Ta₂IrCo₃ in R3̄m was studied in HSE, where its magnetization M equals 1.05 μB per atom.
CaMnCr₄Se₈ in F4̄3m (+1% uniaxial strain along [111]) was studied in r²SCAN+rVV10, where its magnetization M equals 1.21 μB per atom.